DFT results

Calculations on Mn3CoB2 in Fmm2, No. 42 with SevenNet-0 (machine-learned potential) (remark: doubtful: the cell and its end members may not have kept one structure) yield an enthalpy of mixing ΔH_mix from the I4/mcm end members Mn2B and Co2B of 20.59 meV atom⁻¹.